Simulation summary

Task: estimate the ωB97X-D3(BJ) result for gaseous Cr(CO)4(NH3) (name: amminetetracarbonylchromium).
Answer: shortest center-to-ligand Cr-C distance 1.829 Å, max. central atom-ligand distance d(Cr-C) 1.901 Å, distance between Cr and N 2.176 Å, smallest C–Cr–C bond angle 88 degrees, largest ∠C–Cr–C 173 degrees and min ∠C-Cr-N 93 degrees

Task: estimate the ωB97X-D3(BJ) result for gaseous Cr(C2Me2)(CO)4 (name: (2-butyne)tetracarbonylchromium).
Answer: shortest center-to-ligand Cr-C distance 1.872 Å, max. central atom-ligand distance d(Cr-C) 1.963 Å, smallest C–Cr–C bond angle 86 degrees, largest ∠C–Cr–C 166 degrees, smallest C-Cr-C2Me2 angle 97 degrees and largest C-Cr-C2Me2 angle 129 degrees